| Compound | Symmetry | Functional | Atomic volume [Å^3/atom] |
|---|---|---|---|
| HgZn5S4Te2 | R3, rhombohedral | PET-OMat-S (machine-learned potential) | 24.2 |